An In atom (with a share of the trapped electrons; neighbours O at 2.06, 2.09 and 2.25 Å; nearest metal In at 2.76 Å; 2.13 Å from the defect) at an O vacancy holding one H (charge -1; as H on metal; the missing O was bonded to 2 In and 2 Zn; nearest metals In at 1.5 Å, In at 2.1 Å, Zn at 2.5 Å, Zn at 2.6 Å and Ga at 3.9 Å) in reduced-density amorphous InGaZnO4 (ρ = 5.24 g cm⁻³) was studied in LAK ΔSCF on r2SCAN geometries (remark: not checked against measurements; a learned potential made the glass; metals trap two of the electrons, and in HSE06 such forms are almost never as stable as charge +1; without the cell's charged background, about 0.2 eV higher per unit of positive charge), where its core-level In 3d binding-energy shift (relative to its element's mean in the defect-free film) equals 0.19 eV.